Calculated properties

* Li2AgAs (P63/mmc): PET-OMat-S (machine-learned potential) ΔH_f -0.50 eV atom⁻¹
* tetragonal GaGe₂Sb (#122): HSE06 lowest q = 0 optical phonon frequency ν_opt (minus sign if imaginary) 65.32 cm^-1
* tetragonal Zn₄GeSe₅ (#79): HSE06 ΔH_f -0.53 eV atom⁻¹
* trigonal Hg₅CdS₂Te₄ (#156): Stillinger-Weber (force field) B_0 49 GPa
* monoclinic WCr₃V₈ (#12): PBEsol average distance from Cr to its 14 nearest neighbors 2.702 angstrom, average distance from W to its 14 nearest neighbors 2.712 angstrom
* monoclinic Ge₅C (#4), uniaxial ε_[010] = +4.5%, ε_⊥ = 0: r2SCAN (remark: without LO-TO splitting) highest phonon wavenumber at q = 0 (without LO–TO splitting) 550 cm^-1
* orthorhombic ZnAuCsSe₂ (#67), strained +2.25% in shear between [001] and [100]: HSE12 calculated E_g 3.05 eV
* monoclinic Sc₄S₇O (#8): SevenNet-0 (machine-learned potential) (remark: doubtful: it relaxed to a cell whose proportions differ from the given one's by over 8%) aggregate shear-wave velocity V_S 2.518 km s⁻¹, Debye temperature from elastic constants 317.4 K